First-principles data

NH2/NH-terminated amorphous Si3N4 (4.3 NH2/nm², 4.3 NH/nm²), reaction N-H* + Ti(NMe2)4 → N-Ti(NMe2)3* + HNMe2 (Ti(NMe2)4 = tetrakis(dimethylamido)titanium) at a full inhibitor layer of acetic acid (bound by AcOH + NH2* → C2H3O2* + NH3; 4.3 per nm²), lateral cell area: 1.16 nm²; ωB97M-V//r2SCAN+rVV10 (remark: not checked against measurements; its edge-sharing tetrahedra may be unusually reactive; one patch of a glass that a learned potential made; the slab has a lower form); ETS − E(separated reactants): 0.66 eV; surface reaction barrier starting from the adsorbed state: 1.65 eV; change in transition-state energy due to the inhibitor (inhibited − uninhibited, most favorable site on each): 1.00 eV; ΔE_rxn (separated reactants → adsorbed products): 0.24 eV; energy of the separated products relative to the separated reactants: 0.19 eV
am-InGaZnO4, O atom (neighbours Ga at 2.05 Å (which has 6 O), Zn at 2.05 Å (5 O), Ga at 2.09 Å (4 O), In at 2.15 Å (5 O); 2.85 Å from the defect) at an O vacancy (charge 0; the missing O was bonded to 2 Ga and 1 Zn; nearest metals Ga at 1.6 Å, Zn at 1.6 Å, Ga at 1.7 Å, Zn at 3.1 Å and In at 3.3 Å), 1 eV broadening, energies calibrated against the measured ZnO peak; LAK with a full core hole on r2SCAN geometries (remark: not checked against measurements; a learned potential made the glass); cross section at the 1st of 4 maxima in the O K-edge NEXAFS spectrum: 1.04 Mb; O K-edge XAS peak cross-section (peak 2 of 4): 0.73 Mb; O K-edge XANES intensity at the top of peak 3 of 4 (as a cross section): 0.62 Mb; O K-edge absorption cross section at the 4th of 4 peaks: 0.39 Mb
gas-phase reaction MoO2Br2 + SiH3NHSiH3 → MoO(N(SiH3)2)(OH)Br2, second reactant: a molecular model of an imide bridge; surface modeled: silicon nitride; ωB97X-D3(BJ); ΔS‡ (298 K, 1 bar, singlet path, vs. separated reactants): -194.4 J/(mol K); ZPVE term in the enthalpy barrier for the singlet channel with respect to infinitely separated reactants: -4.9 kJ mol⁻¹
hexagonal Ru [P6_3/mmc], B on a lattice site; PBEsol + defect scattering theory; isotropic average of the dilute-limit defect resistivity per at.%: 7.66 μΩ cm per at.%
free-standing slab model of the (010) surface of polar orthorhombic Pmn2_1 HfO2 containing 2 cation layers, indexed with a = 3.4 Å, b = 5.1 Å, c = 3.8 Å, no adsorbates; HSE06 on r2SCAN+rVV10 geometries (remark: not checked against measurements; the k-mesh can miss a band edge); bulk-referenced electron affinity (average of the two surfaces): 2.62 eV
the gas-phase ion-pair formation e⁻ + CBr2I2 → CBrI2⁺ + Br⁻ + e⁻; B2GP-PLYP-D3(BJ)//ωB97X-D3(BJ) (remark: not checked against measurements); 0 K thermochemical limit for the reaction: 6.44 eV
reaction Ir(C2H4)2(Cp)* → Ir(C2H4)(Cp)* + C2H4* on Ir(211); r2SCAN+rVV10//rev-vdW-DF2 (remark: this method puts whole depositions too far uphill); reaction energy with each species adsorbed separately: -1.89 eV
Si [Fd-3m], recoiling Si atom, bonded to 4 Si, 144-atom cell at 0 K, kicked along [0.03 -1 0.37], 43° from pointing at a bonded neighbour, on a line that passes 1.2 Å from the Si atom 4.3 Å ahead, one trajectory after a recoil of 15.7 eV; PBEsol on r2SCAN geometries (remark: not checked against measurements); max. PE over trajectory frames (perfect lattice taken as zero): 11.45 eV
2H-WS2 [P63/mmc], C on S's site next to a vacancy of W, 2H polytype, at the measured lattice, charge -2; r²SCAN (remark: such values missed their lab check, which had only other elements); initial-state S 2p BE shift vs. pristine bulk (one atom, 2.0 Å from defect center): -0.26 eV; initial-state W 4f BE shift vs. pristine bulk (one atom, 2.2 Å from defect center): -0.80 eV; initial-state S 2p BE shift vs. pristine bulk (one atom, 2.5 Å from defect center): -0.25 eV; initial-state S 2p BE shift vs. pristine bulk (one atom, 2.6 Å from defect center): -1.67 eV; initial-state S 2p BE shift vs. pristine bulk (one atom, 2.7 Å from defect center): -1.77 eV; initial-state W 4f BE shift vs. pristine bulk (one atom, 2.9 Å from defect center): -1.15 eV
a-SiO2 (4.1 OH/nm²), inhibitor layer of (diethylamino)trimethylsilane (bound by SiMe3(NEt2) + H* → SiC3H9* + C4H11N), 1.45 nm² surface unit cell, packing density 0.7 molecules/nm²; r2SCAN+rVV10 (remark: one patch of a glass that a learned potential made; the slab has a lower form); absolute energy of the slab's highest occupied level (vs. vacuum): -7.62 eV; slab CBM vs. vacuum: -1.82 eV
Y2Si2O7 in non-crystalline form, reaction Y-O + HF → Y-F + H-O of one molecule with one Y-O bond, at one 2.44 Å bond picked as typical, with the attacked Y bonded to 7 O, and the leaving O to 1 Si and 2 Y at angles of 102° and 136° to the bond, in the product; r2SCAN+rVV10 (remark: a learned potential made the glass; other bonds change too; the molecule falls apart with no barrier); interatomic distance from the attacked Y center to the leaving-group O: 3.19 angstrom; Y–F_mol distance at the attacked Y: 2.18 angstrom; distance of the transferred hydrogen atom from the molecule's fluorine atom: 3.29 angstrom; interatomic distance between the departing O and the migrating H: 0.98 angstrom
ligand dissociation (Al(CH3CH(CH2)CH3)3Cl* → Al(CH3CH(CH2)CH3)2Cl* + CH3CH(CH2)CH3*) on the Al/Ni termination of NiAl(110); r2SCAN+rVV10//rev-vdW-DF2 (remark: the same calculation in rev-vdW-DF2 missed its lab check; only an estimate, as no saddle converged); Ea from the adsorbed reactant: 0.35 eV
reaction Rh(CH2CHCCH2)(Cp)* → Rh(Cp)* + CH2CHCCH2* on Rh(111); r2SCAN+rVV10//rev-vdW-DF2 (remark: this method puts whole depositions too far uphill; the slab's lower magnetic state isn't used); reaction energy with each species adsorbed separately: -0.02 eV
pristine Mo(110), Cl atom (bonded to 3 Mo of the surface; one of 4 alike) of reacted WCl5 (split into ClW (on Mo) and 4 × Cl (on Mo)), surface coverage 0.89 nm⁻²; r2SCAN ΔSCF on r2SCAN+rVV10 geometries (remark: its lab check passed, but had no case like this; other products may be lower); Cl 2p3/2 core-level binding energy relative to EF (calibrated against one experimental peak): 199.36 eV
hexagonal InN [P6_3mc], 1/3[1-100](0001) slip, glide set, p = 10×10²⁰ cm⁻³; r²SCAN (remark: not checked against measurements); unstable stacking energy, atoms relaxed only perpendicular to the fault plane: 1372 mJ/m²; u_max/u_slip on the γ-line, with relaxation only perpendicular to the slip plane: 0.5; ideal shear strength (atoms relaxed only normal to the slip plane): 21.75 GPa; γ-surface energy at the full slip vector, atoms relaxed only perpendicular to the slip plane: 81.9 mJ/m²
SiMeCl3 adsorbed on hydroxylated monoclinic ZrO2(-111), with 4.5 bridging OH per nm², coverage 0.75 per nm², reacted: split into SiCH3Cl2 (on O and Zr) and Cl (on Zr), 1 Si-Cl bond opened; rev-vdW-DF2//r2SCAN+rVV10 (remark: not checked against measurements; other products may be lower); energy change on reactive adsorption of the gas-phase molecule (negative if exothermic): -2.06 eV
rearranged form of bare β-Ga2O3(010), after replacing 0.7 O per nm² by S, reaction O(surface) + 1/2 S2(g) → S(surface) + 1/2 O2(g), lateral cell area of 1.37 nm²; HSE06//r2SCAN+rVV10 (remark: not checked against measurements); mean differential reaction energy over the range from zero to this coverage: 0.30 eV
oxygen vacancy defect in an amorphous HfO2 capacitor with top and bottom W(110) electrodes, in a-HfO2, 4.1 Å from the outermost atomic plane of the electrode at interface 1, coordinated by 4 Hf, 8.8×10¹³ cm⁻²; HSE06 (remark: one site in one model; includes a wider rearrangement of the stack; not checked against measurements); formation energy with the electron reservoir at the electrode Fermi level and O2 molecules as the atomic reservoir: 4.96 eV; energy cost of moving oxygen from this site to an interstitial site deep in the electrode (negative when favourable): 5.47 eV; E(O moved to nearer interface) − E(O at this site): 0.59 eV
bixbyite In2O3 [Ia-3], Bi on In's site, on the In site with 6 O neighbours at a mean 2.19 Å, net spin 1 μB at charge +1 and 0 μB at charge 0; DD-r2SCAN (remark: the host also self-traps holes; such values missed their lab check); emission FWHM at 0 K for hole capture in charge state 0: 0.48 eV
W on Ga's site with added H near the interface of amorphous HfO2 on amorphous InGa3Zn2O8, 1.5 Å into the amorphous InGa3Zn2O8 from interface 1; HISS (remark: one site in one model; a metastable level in HSE06; the glass itself may hold the carrier; includes a wider rearrangement of the stack; the same calculation in HSE06 missed its lab check); (+2/+1) charge transition level above the VBM of amorphous InGa3Zn2O8: 3.75 eV
Cu_i in amorphous Zn2SiO4, charge state +1, averaged over the lowest-energy site in each cell; r²SCAN (remark: this method missed its lab check; a learned potential made the glass); shortest interatomic distance from Cu: 1.86 angstrom
gaseous Ir(CO)(N2)⁻, singlet, anion of: carbonyl(dinitrogen)iridium; ωB97X-D3(BJ); net atomic charge of iridium in the Hirshfeld scheme: -0.44 e; Hirshfeld (stockholder) charge of bound CO: -0.35 e; Hirshfeld charge on the dinitrogen ligand: -0.22 e
a-In–Ga–Zn–O with cation ratio In:Ga:Zn = 2:1:1, O atom (bonded to 2 In and 1 Ga; to 3 In and 1 Ga without the defect; 2.81 Å from the defect) at interstitial H (charge -1; as a hydroxyl; nearest metals In at 2.6 Å, In at 2.6 Å, Ga at 2.6 Å, In at 3.0 Å and In at 3.1 Å); r²SCAN (remark: such values missed their lab check; a learned potential made the glass; it may ionize in a larger cell; metals trap two of the electrons, and in HSE06 such forms are almost never as stable as charge +1; includes a lasting rearrangement of the glass); ¹⁷O quadrupolar coupling constant C_Q: -3.66 MHz; quadrupolar asymmetry: 0.64
bare RuAl(110), surface Ru atom (bonded to 6 Al and 4 Ru, and to O of the adsorbate; level with the adsorbate-free surface's top heavy atom; one of 4 alike) beside reacted O2 (split into 2 × O (on Al and Ru)), coverage 1.00 per nm²; PBEsol ΔSCF on r2SCAN+rVV10 geometries (remark: its lab check passed, but had no case like this; its calibration, in a metal, may not carry over; other products may be lower); Ru 3d5/2 core-level binding energy relative to EF (calibrated against one experimental peak): 278.61 eV